Calculated properties

FCC Rh (111)/BCC Ta (110) (2 atomic layers)/FCC Rh (111) stack, bottom layer first, near-coincidence cell with 11, 9 and 11 surface unit cells, strain no more than 0.4%, twist angles between neighbouring crystals' close-packed directions θ1 = 5°, θ2 = 5°, parallel lead orientations (no twin) by RPBE (remark: the same calculation in r2SCAN missed its lab check; an idealized interface) -> Wad (Ta/upper Rh) 4.86 J m⁻²
hcp Ru(0001) / 3 atomic planes of O-terminated rutile RuO2(100) / hcp Ru(0001) junction, bottom → top, 12:5:12 surface cells, ε_max = 3%, close-packed rows ∥ by DFT-PBEsol (remark: the same calculation in r2SCAN missed its lab check; an idealized interface; a layer is distorted or partly rebuilt; a lower structure may exist) -> adhesion strength as work of adhesion, RuO2 to overlying Ru 4.62 J m⁻²
fcc rhodium (111) junction with a 2-atomic-plane hcp titanium (0001) liner, bottom-up layer order, 16:13:16 surface meshes in the common cell, largest strain 1%, in-plane misorientation of close-packed rows 14° between layers 1 and 2 and 14° between layers 2 and 3, twinned electrodes by RPBE (remark: the same calculation in r2SCAN missed its lab check; an idealized interface; a lower structure may exist) -> Wad (Ti/upper Rh) 4.59 J m⁻²
bcc Mo(110) / Nb-terminated A15 Nb3Al(001) junction, listed bottom to top, 12:3 surface-cell match, strain ≤ 2.6%, close-packed rows parallel by DFT-PBEsol (remark: the same calculation in r2SCAN missed its lab check; an idealized interface) -> work of adhesion between the lower Mo and the upper Nb3Al 5.15 J m⁻²